Computed values

Al3 Cr1 in I4/mmm; DFT-r2SCAN (remark: metallic, and in good metals electrons carry most of the heat); Pugh's ratio B/G 1.13; longitudinal wave velocity 7.68 km s⁻¹; transverse speed of sound 4.90 km s⁻¹; Debye velocity 5.38 km s⁻¹; Debye temperature 654 K; κ_ph,min 1.6 W/m-K
Hf1 Rh4 Sn1 Zn2 in P4/mmm; DFT-r2SCAN (remark: metallic, and in good metals electrons carry most of the heat); Pugh's ratio B/G 2.83; longitudinal wave velocity 4.98 km s⁻¹; transverse speed of sound 2.44 km s⁻¹; Debye velocity 2.74 km s⁻¹; Debye temperature 331 K; κ_ph,min 0.90 W/m-K